According to PBEsol on HSE06 bands+SOC, Al₂GaN₃ (P-3m1, #164) (-1% uniaxial strain parallel to [11-20]) has a one-third of the trace of the electron mobility tensor at 300 K of 520.2 cm²/Vs, an electron mobility along the stress direction at 300 K of 482.7 cm²/Vs and a mean transverse electron mobility (⊥ to the loading axis, 300 K) of 539.0 cm²/Vs.

At the PBEsol on HSE06 bands+SOC level, NaSbSe₂ (R3m, #160) shows a one-third of the trace of the electron mobility tensor at 300 K of 177.9 cm²/Vs, an electron mobility (⊥ c, 300 K) of 230.7 cm²/Vs, an electron mobility μe in the c direction at 300 K of 72.48 cm²/Vs, a μh (300 K, directional average) of 17.93 cm²/Vs, a basal-plane hole mobility at 300 K of 18.99 cm²/Vs and an out-of-plane (c-axis) hole mobility at 300 K of 15.82 cm²/Vs.

At the PBEsol on HSE06 bands+SOC level, LiInAs (P-3m1) shows a one-third of the trace of the electron mobility tensor at 300 K of 3105 cm²/Vs, an electron mobility (⊥ c, 300 K) of 2615 cm²/Vs, an electron mobility μe in the c direction at 300 K of 4083 cm²/Vs, a μh (300 K, directional average) of 488.3 cm²/Vs, a basal-plane hole mobility at 300 K of 144.1 cm²/Vs and an out-of-plane (c-axis) hole mobility at 300 K of 1177 cm²/Vs.

According to PBEsol on HSE06 bands+SOC, AlBN2 (P3m1) (at 4 GPa) has a one-third of the trace of the electron mobility tensor at 300 K of 150.5 cm²/Vs, an electron mobility (⊥ c, 300 K) of 107.7 cm²/Vs and an electron mobility μe in the c direction at 300 K of 236.0 cm²/Vs.

At the PBEsol on HSE06 bands+SOC level, CuPt-ordered In₀.₅Al₀.₅P (under 4 GPa) shows a one-third of the trace of the electron mobility tensor at 300 K of 342.0 cm²/Vs, an electron mobility (⊥ c, 300 K) of 316.7 cm²/Vs, an electron mobility μe in the c direction at 300 K of 392.5 cm²/Vs, a μh (300 K, directional average) of 199.8 cm²/Vs and a basal-plane hole mobility at 300 K of 264.3 cm²/Vs. Experiment gives In0.5Al0.5P (alloy, F-43m) an electron mobility of 400 cm²/(V s) (1e+17 carriers per cm³, 300 K, n-type, Se-doped).

At the PBEsol on HSE06 bands+SOC level, ordered In₀.₅Al₀.₅P₀.₅As₀.₅ (Pmm2, #25) ((010) in-plane biaxial strain of -1.2%) shows a one-third of the trace of the electron mobility tensor at 300 K of 417.1 cm²/Vs, an average in-plane electron mobility at 300 K (strain plane) of 464.5 cm²/Vs, an electron mobility μe normal to the strain plane at 300 K of 322.5 cm²/Vs, a μh (300 K, directional average) of 308.4 cm²/Vs, a hole mobility at 300 K averaged over directions in the strained plane of 433.3 cm²/Vs and a mobility of holes along the normal to the strained plane at T = 300 K of 58.58 cm²/Vs.

According to PBEsol on HSE06 bands+SOC, AlN (F-43m, #216) ((001) in-plane biaxial strain of +2%) has a one-third of the trace of the electron mobility tensor at 300 K of 840.9 cm²/Vs, an average in-plane electron mobility at 300 K (strain plane) of 926.6 cm²/Vs, an electron mobility μe normal to the strain plane at 300 K of 669.6 cm²/Vs, a μh (300 K, directional average) of 52.06 cm²/Vs, a hole mobility at 300 K averaged over directions in the strained plane of 41.74 cm²/Vs and a mobility of holes along the normal to the strained plane at T = 300 K of 72.69 cm²/Vs. In the lab, unstrained AlN (P63mc) shows an electron mobility of 426 cm²/(V s). In the lab, unstrained AlN (wurtzite, P63mc) shows a hole mobility of 14 cm²/(V s) (300 K, intrinsic).

At the PBEsol on HSE06 bands+SOC level, ordered Cd₀.₅Zn₀.₅Se₀.₅Te₀.₅ (Pmm2, #25) shows a one-third of the trace of the electron mobility tensor at 300 K of 866.0 cm²/Vs, an average in-plane electron mobility at 300 K (strain plane) of 861.2 cm²/Vs, an electron mobility μe normal to the strain plane at 300 K of 875.5 cm²/Vs, a μh (300 K, directional average) of 129.3 cm²/Vs, a hole mobility at 300 K averaged over directions in the strained plane of 153.4 cm²/Vs and a mobility of holes along the normal to the strained plane at T = 300 K of 81.11 cm²/Vs.